| compound | space group | system | method | C_Q(⁷⁵As) [MHz] | η_Q | local spin population from Voronoi analysis [electrons] | s-projected spin magnetization within the atom's PAW sphere [electrons] | net p-electron spin within the atom's projector augmented-wave sphere [electrons] |
|---|---|---|---|---|---|---|---|---|
| zinc-blende GaAs | F-43m | N_{As}–Sn_{Ga} pair, charge 0, spin 1/2, about C3v symmetry, nucleus: As with 4 Ga at 2.46 Å, 8.27 Å from the atom with the most spin, mean of 3 alike | HSE06 | 3.17 | 0.57 | 0.016 | 0.003 | 0.007 |